Calculations on monoclinic LaCu2O4 [C2/m] with r2SCAN yield a density of 5.88 g/cm³, a formation energy ΔEcp relative to the most competing phases of 43 meV atom⁻¹ and an E_coh per atom of 5.11 eV per atom.

Calculations on rhombohedral GaAl4 (10-17) [R-3m] with r2SCAN yield an E_surf of 0.81 J/m2.

With r2SCAN, we obtain for RhGa5 [I4/mcm] an electron-phonon resistivity at 300 K of 66.5 micro-ohm cm.

Calculations on cubic Co3Ga3O8 [P4332] with r2SCAN yield a total magnetic moment per atom of 0.00 μB per atom.

Calculations on the (100) surface of Ta2O3F3 [I213] with r2SCAN yield an E_surf of 0.87 J/m2.

With r²SCAN+D4, we obtain for rhombohedral germanium monosulfide [R3m] an enthalpy of formation of -0.21 eV per atom. Measurements on GeS (Pnma) find a formation enthalpy of -69 kJ/mol (298 K).

Calculations on trigonal Li8AlN [P3m1] with r2SCAN yield a second-largest principal plasma energy ħω_p as a fraction of the largest of 1, a solar absorptivity of a planar surface of 9 %, a T_vis (daylight, 10 nm thick film) of 79 %, a plasmonic quality factor −ε1/ε2 at 800 nm of 7.18, a reflectivity at 800 nm of 93 % and a 800 nm reflectivity contrast between light polarizations of 5 points.

Calculations on orthorhombic Ni2RhIr2 [Cmcm] with r²SCAN+rVV10 yield a bulk modulus K of 312 GPa.

Calculations on monoclinic Hf2TiNb3O9N3 [P21] with HSEsol yield a calculated bandgap energy of 3.60 eV.

With r2SCAN, we obtain for rhombohedral Zn2Pt3O8 [R3m] a density of 8.69 g/cm³, a formation energy ΔEcp relative to the most competing phases of 69 meV atom⁻¹ and an E_coh per atom of 4.17 eV per atom.

With r2SCAN, we obtain for cubic RuPo2 [Pa-3] a V/N of 25.0 A^3/atom.

With r²SCAN+U, we obtain for tetragonal lead tungstate (temperature: 300) a r2SCAN+U Boltzmann-transport lattice thermal conductivity κl along the highest-κ direction at 300 K of 1.51 W m-1 K-1, an average lattice thermal conductivity of the isotopically pure crystal at 300 K (BTE, r2SCAN+U) of 1.46 W m-1 K-1, a r2SCAN+U BTE 4ph share of heat-carrying phonon scattering at T = 300 K of 16.5 %, a mean free path at which the normalized cumulative κph reaches 0.5 at 300 K in r²SCAN+U BTE calculations of 3.8 nm, a r2SCAN+U phonon thermal conductivity in the a direction at 300 K from Boltzmann transport theory of 1.51 W m-1 K-1 and a r2SCAN+U phonon thermal conductivity in the b direction at 300 K from the Boltzmann transport equation of 1.51 W m-1 K-1.

Calculations on orthorhombic perovskite sodium magnesium hydride with r2SCAN yield a clamped-ion permittivity ε∞ computed with the r2SCAN functional of 3.34.

With HSE06, we obtain for WB6O12 [R-3] (temperature: 300) a lattice thermal conductivity along the most conductive direction at 300 K from the Boltzmann transport equation with HSE06 of 2.06 W m-1 K-1, an average isotopically pure lattice thermal conductivity at 300 K (BTE, HSE06) of 1.85 W m-1 K-1, a HSE06-BTE ratio of four-phonon to total scattering for heat-conducting modes at T = 300 K of 33.3 %, a Λ at κ_cum/κL = 0.5 (HSE06 phonon BTE, 300 K) of 8.7 nm, a κ_lat (a axis, 300 K, HSE06 BTE) of 1.71 W m-1 K-1 and a phononic thermal conductivity κph parallel to the crystallographic b axis at 300 K from the BTE at the HSE06 level of 1.71 W m-1 K-1.

Calculations on trigonal ScTi2N2 [P-3m1] with r²SCAN+D4 yield a total magnetic moment per atom of 0.00 μB per atom.

With r²SCAN+rVV10, from the Fermi surface, we obtain for tetragonal TbIr4B4 [P42/n] an average plasma frequency of 2.48 eV.

With r²SCAN+D4, we obtain for orthorhombic Pt2Ag5H4 (0 1 0) [Cmmm] an E_surf of 0.22 J/m2.

With r²SCAN+rVV10, we obtain for cubic Sc2ZnAl (3 3 1) [Fm-3m] a WF of 3.74 eV.

With HSE06, we obtain for orthorhombic MgAlSbTe [Pmn21] a calculated direct band gap of 2.33 eV.

With HSE06, we obtain for La3YSn4O14 [R-3m] a calculated bandgap energy of 4.42 eV.

Calculations on the (1 1 -1) surface plane of monoclinic NdYO2(O2) [Cm] with r2SCAN yield an E_surf of 0.89 J/m2.

Calculations on monoclinic YCAt [C2/m] with r²SCAN+D4 yield an enthalpy of formation of -0.91 eV per atom.

With r2SCAN, we obtain for tetragonal Ag2MgGeTe4 [I-4] a density of 5.35 g/cm³, a formation energy ΔEcp relative to the most competing phases of 4 meV atom⁻¹ and an E_coh per atom of 2.88 eV per atom.

Calculations on orthorhombic ZnTaNbO6 [P21212] with HSE06 yield a calculated direct band gap of 5.27 eV, a calculated electronic band gap Eg with SOC included of 5.21 eV, a density of 7.04 g/cm³ and a formation energy ΔEcp relative to the most competing phases of 2 meV atom⁻¹.

Calculations on orthorhombic KNi2CoO6 [Cmcm] (temperature: 300) with Boltzmann equation in r²SCAN+U yield a Tr(κph)/3 at 300 K from the phonon Boltzmann equation at the r2SCAN+U level of 36.54 W m-1 K-1, a r2SCAN+U phonon thermal conductivity at 300 K in the direction of poorest heat conduction of 2.01 W m-1 K-1, a maximum-to-minimum directional phonon thermal conductivity ratio at 300 K from r²SCAN+U of 28.5, a r2SCAN+U average phonon linewidth-to-frequency ratio at 300 K of 0.6 % and a κC/(κP + κC) at T = 300 K (r2SCAN+U phonon BTE) of 1.40 %.

Calculations on DyCu4Ag [F-43m] with PBEsol yield a V/N of 14.4 A^3/atom.

With r2SCAN, we obtain for orthorhombic Pt4Zn3Ga [Pmmm] a r2SCAN resistivity of a square wire of width 8 nm at 300 K of 12.9 micro-ohm cm.

Calculations on NaLi2BaYCd2Sb4 [P21/m] (temperature: 300) with r2SCAN yield a phonon thermal conductivity along the c axis at 300 K from r2SCAN Boltzmann transport calculations of 0.81 W m-1 K-1.

With Boltzmann equation in r²SCAN, with Ca's mass set to 173, we obtain for CaDy2Ta2WN6 [Cmcm] (temperature: 300, mass of: Ca, mass: 173.0) an average lattice thermal conductivity at 300 K (BTE, r2SCAN) with the atomic mass of one element changed of 33.76 W m-1 K-1, a phonon thermal conductivity κph in the highest-κ direction at 300 K, from the Boltzmann equation with r2SCAN and a modified mass for one element of 38.93 W m-1 K-1, a smallest principal component of the lattice thermal conductivity tensor at 300 K from the Boltzmann transport equation with r²SCAN and a modified mass for one element of 25.34 W m-1 K-1, a lattice thermal conductivity anisotropy κ_max/κ_min at 300 K with one element's mass changed (BTE, r2SCAN) of 1.54, a mean phonon thermal conductivity of the isotopically pure crystal at 300 K from the Boltzmann transport equation in r2SCAN, with the mass of one element altered of 38.47 W m-1 K-1 and a mean phonon Γ/ω at 300 K (r2SCAN BTE, atomic mass of one species altered) of 0.43 %.

With Meep, on r²SCAN, we obtain for W2GeSi3 [P4mm] a wire grid polarizer contrast ratio at 365 nm of 51.7 dB and an optical transmission through the wire-grid polarizer (WGP) at 365 nm of 53 %.

Calculations on monoclinic Te8S [C2] (temperature: 300, bands: hse06, carriers: holes, doping: 19) with r²SCAN's bands fitted to HSE06's (with spin-orbit coupling) yield a HSE06+SOC band gap of the bands used of 0.60 eV.

With r²SCAN+rVV10, we obtain for cubic Cs2Si2Te5 (1 1 1) [P213] an E_surf of 0.18 J/m2.